First-principles data

Pd5Cu3 [Cmmm] / r2SCAN meta-GGA / distance between the nearest palladium and copper atoms 2.60 Å / shortest Pd–Pd bond length 2.68 Å
Sc4Pt3Cu [Pm] / r2SCAN meta-GGA / 3d orbital population per Sc atom (occupied states) 1.8 / occupied Sc 3d band center relative to the Fermi level -2.42 eV / 5d orbital population per Pt atom (occupied states) 9.0 / occupied Pt 5d band center relative to the Fermi level -3.76 eV / 3d orbital population per Cu atom (occupied states) 9.7 / occupied Cu 3d band center relative to the Fermi level -3.26 eV
Sr2PdMoO6 [C2/m] / r2SCAN shifted to the HSE06 gap / calculated E_onset − E_g 0.49 eV / absorption threshold for vertical transitions at α = 10 μm⁻¹ 3.27 eV / α_dir(589 nm) 0.00 per μm / ideal PCE at 0.5 μm absorber thickness (direct transitions only) 5.5 %
CsLaCoCl6 [C2] / HSE06 hybrid DFT / calculated direct gap E_g^dir 4.68 eV
K2C2 [I41/acd] / r2SCAN meta-GGA / Bader volume averaged over K sites 23.3 Å3 / Bader volume averaged over C sites 25.0 Å3
MgIn3Sn3 [R-3] / r2SCAN meta-GGA / principal EFG component V_zz at the Mg site 0.03 ×10²¹ V/m² / principal EFG component V_zz at the In site -2.29 ×10²¹ V/m² / EFG asymmetry parameter η at the In site 0.92 / magnitude of the In quadrupole coupling constant 42.8 MHz / In NQR frequency ν_NQR (highest line) 6.61 MHz / principal EFG component V_zz at the Sn site -3.87 ×10²¹ V/m²
Ca2PdCu3Sn4 [P-4m2] / r2SCAN meta-GGA / principal EFG component V_zz at the Ca site 0.55 ×10²¹ V/m² / EFG asymmetry parameter η at the Ca site 0.56 / magnitude of the Ca quadrupole coupling constant 0.547 MHz / Ca NQR frequency ν_NQR (highest line) 0.113 MHz / principal EFG component V_zz at the Pd site 1.45 ×10²¹ V/m² / EFG asymmetry parameter η at the Pd site 0.00
Ca3AgSn2 [Pnma] / r2SCAN meta-GGA / distance between the nearest silver and tin atoms 2.83 Å / distance between the nearest calcium and silver atoms 3.16 Å / distance between the nearest calcium and tin atoms 3.25 Å